r2SCAN+rVV10 gives Na<sub>3</sub>LiPu<sub>2</sub>Se<sub>6</sub> (C2/m) a Pu 6d electron count per atom (filled states) of 2.4, a Pu 5f electron count per atom (filled states) of 5.1, an occupied Pu 5f band center relative to the valence band maximum of -1.35 eV, a Se 4p electron count per atom (filled states) of 4.7 and an occupied Se 4p band center relative to the valence band maximum of -1.73 eV.
r2SCAN meta-GGA gives La<sub>5</sub>Co (C2/m) a N(E<sub>F</sub>) of 1.01 per eV per atom.
r2SCAN meta-GGA predicts that Y<sub>3</sub>Pd<sub>4</sub>Al<sub>2</sub> (C2/m) has a width of the energy range where the principal components of Re ε differ in sign of 0.00 eV and a mean interband ε″ (800–2500 nm) of 40.
r2SCAN meta-GGA predicts that BiMgF<sub>6</sub> (R-3) has an average QTAIM atomic volume of Bi of 14.5 Å³, an average QTAIM atomic volume of Mg of 4.5 Å³ and an average QTAIM atomic volume of F of 15.8 Å³.
HSE06 hybrid DFT predicts that RuP<sub>2</sub>O<sub>7</sub> (P-1) has a calculated lowest direct bandgap of 2.29 eV.
In the lab, Cs2ZrCl6 (Fm-3m) shows a density of 3.33 g/cm³ (cubic). r2SCAN+rVV10 gives vacancy-ordered double perovskite Cs<sub>2</sub>ZrCl<sub>6</sub> an elastic shear modulus of 8.2 GPa, an elastic modulus (E) of 21.0 GPa, a lateral contraction ratio ν of 0.28, a mass density of 3.45 g/cc, a modulus of hydrostatic compression of 15.6 GPa and an elastic anisotropy index Aᵁ of 0.41.
r2SCAN+rVV10 predicts that Rb<sub>2</sub>Cu<sub>2</sub>HfSe<sub>4</sub> (C2/m) has a main component V<sub>zz</sub> of the EFG tensor at Rb of -4.32 ×10²¹ V/m², an EFG asymmetry parameter η at the Rb site of 0.08, a Rb quadrupolar coupling constant C<sub>Q</sub> (absolute value) of 13.9 MHz, a highest zero-field quadrupole resonance frequency of the Rb nuclei of 6.98 MHz, a main component V<sub>zz</sub> of the EFG tensor at Cu of 1.38 ×10²¹ V/m² and an EFG asymmetry parameter η at the Cu site of 0.85.
HSE06 hybrid DFT predicts that HgMnTiI<sub>6</sub> (P312) has a calculated lowest direct bandgap of 0.23 eV.
r2SCAN+rVV10 predicts that C<sub>8</sub>H<sub>4</sub>MnO<sub>4</sub> (P2/c) has a formation energy from the elements of -0.58 eV atom⁻¹.
r2SCAN meta-GGA gives YRuAl<sub>3</sub> (Pm-3m) a calculated band gap of 0.00 eV.
r2SCAN meta-GGA gives Ag<sub>2</sub>CdZnF<sub>8</sub> (P-1) a formation energy from the elements of -1.89 eV atom⁻¹.
r2SCAN meta-GGA gives La<sub>2</sub>PdZn<sub>5</sub> (Cmcm) a volume-normalized absorption cross section of a small nanosphere in water (400–700 nm) of 21 μm²/μm³ and a volume-normalized absorption cross section of a small nanosphere in water (700–1350 nm) of 3.8 μm²/μm³.